- P1 Pt1 Sr1 (No. 194): PET-OMAD-S (machine-learned potential) shear modulus (Hill average) 43.04 GPa, Young's modulus (Hill average) 110.8 GPa, elastic constant C11 187.2 GPa, elastic constant C12 94.80 GPa, elastic constant C13 39.62 GPa, elastic constant C33 110.8 GPa
- Hg1 In2 Se2 Te2 (No. 5): GGA-PBEsol shear modulus (Hill average) 14.33 GPa, Young's modulus (Hill average) 36.73 GPa, Poisson's ratio (Hill average) 0.281, longitudinal speed of sound in a polycrystal 2.721 km/s, transverse speed of sound in a polycrystal 1.501 km/s
- Ag2 Cd1 Cl6 Sr1 (No. 146): GGA-PBEsol shear modulus (Hill average) 7.79 GPa, Young's modulus (Hill average) 22.00 GPa, elastic constant C11 53.99 GPa, elastic constant C12 38.20 GPa, elastic constant C13 36.49 GPa
- SrMg6Al2 (P4/mmm): PET-OMat-S (machine-learned potential) shear modulus (Hill average) 17.15 GPa, Young's modulus (Hill average) 44.42 GPa, elastic constant C11 58.54 GPa, elastic constant C12 18.71 GPa, elastic constant C13 32.32 GPa, elastic constant C33 41.22 GPa
- Ga1 Na1 O4 V1 (No. 82): MACE-MPA-0 (machine-learned potential) shear modulus (Hill average) 18.17 GPa, Young's modulus (Hill average) 47.84 GPa, elastic constant C11 66.50 GPa, elastic constant C12 29.24 GPa, elastic constant C13 36.23 GPa, elastic constant C33 54.69 GPa
- Au2 Cl1 Cs2 H1 Rb2 (No. 10): GGA-PBEsol shear modulus (Hill average) 5.62 GPa, Young's modulus (Hill average) 14.51 GPa, highest zone-centre vibration of the computed cell 496.8 cm⁻¹, energy of mixing from Cs4Au2HCl and Rb4Au2HCl in the P2/m structure 2.765 meV/atom, Poisson's ratio (Hill average) 0.289, longitudinal speed of sound in a polycrystal 2.006 km/s
- Al1 B1 Li2 S4 (No. 82): MACE-MPA-0+D3(BJ) (machine-learned potential) shear modulus (Hill average) 27.88 GPa, Young's modulus (Hill average) 73.25 GPa, elastic constant C11 102.2 GPa, elastic constant C12 36.19 GPa, elastic constant C13 58.51 GPa, elastic constant C33 77.95 GPa
- Zn7Se6Te (Imm2): PET-OMAD-S (machine-learned potential) shear modulus (Hill average) 27.01 GPa, Young's modulus (Hill average) 70.40 GPa, Poisson's ratio (Hill average) 0.303, longitudinal speed of sound in a polycrystal 4.197 km/s, transverse speed of sound in a polycrystal 2.230 km/s, elastic Debye temperature 260.4 K
- Ba1 F1 N1 Sr1 (No. 160): GGA-PBEsol shear modulus (Hill average) 17.60 GPa, Young's modulus (Hill average) 47.27 GPa, elastic constant C11 104.1 GPa, elastic constant C12 38.58 GPa, elastic constant C13 17.95 GPa
- ordered AlAs0.6Sb0.4 (No. 160): PET-MAD-S 1.6+D3(BJ) (machine-learned potential) shear modulus (Hill average) 33.88 GPa, Young's modulus (Hill average) 85.90 GPa, elastic constant C11 110.4 GPa, elastic constant C12 38.86 GPa, elastic constant C13 32.51 GPa, elastic constant C33 126.5 GPa
- Hg1 Na2 S2 Se2 Si1 (No. 5): PET-OMAD-S+D3(BJ) (machine-learned potential) shear modulus (Hill average) 13.55 GPa, Young's modulus (Hill average) 36.41 GPa, Poisson's ratio (Hill average) 0.344, longitudinal speed of sound in a polycrystal 3.474 km/s, transverse speed of sound in a polycrystal 1.696 km/s, elastic Debye temperature 202.8 K
- Au1 Ge4 Ni4 Pd1 Rh2 (No. 107): MACE-MPA-0 (machine-learned potential) shear modulus (Hill average) 33.69 GPa, Young's modulus (Hill average) 94.54 GPa, highest zone-centre vibration of the computed cell 288.4 cm⁻¹, energy of mixing from RhPdNi2Ge2 and RhAuNi2Ge2 in the P4mm structure -1.310 meV/atom, Poisson's ratio (Hill average) 0.403, longitudinal speed of sound in a polycrystal 4.479 km/s
- Cd5 S3 Se1 Te2 Zn1 (No. 8): PET-MAD-S 1.6+D3(BJ) (machine-learned potential) shear modulus (Hill average) 16.24 GPa, Young's modulus (Hill average) 44.20 GPa, highest zone-centre vibration of the computed cell 298.9 cm⁻¹, energy of mixing from Cd5ZnSe4Te2 and Cd5ZnS4Te2 in the Cm structure -1.075 meV/atom, Poisson's ratio (Hill average) 0.361, longitudinal speed of sound in a polycrystal 3.739 km/s
- ordered Ga0.8Al0.2P0.2As0.8 (No. 160): GFN1-xTB (tight binding) shear modulus (Hill average) 30.92 GPa, Young's modulus (Hill average) 78.97 GPa, elastic constant C11 105.7 GPa, elastic constant C12 39.27 GPa, elastic constant C13 32.39 GPa, elastic constant C33 111.7 GPa
- Ca1 Cu1 Mg1 (No. 107): PET-OMat-S (machine-learned potential) shear modulus (Hill average) 19.49 GPa, Young's modulus (Hill average) 49.89 GPa, elastic constant C11 61.72 GPa, elastic constant C12 27.94 GPa, elastic constant C13 28.35 GPa, elastic constant C33 49.30 GPa
- Ge1 Hf1 O8 Sn2 (No. 65): PET-OMAD-S (machine-learned potential) shear modulus (Hill average) 87.05 GPa, Young's modulus (Hill average) 228.3 GPa, Poisson's ratio (Hill average) 0.311, longitudinal speed of sound in a polycrystal 6.549 km/s, transverse speed of sound in a polycrystal 3.429 km/s, elastic Debye temperature 505.6 K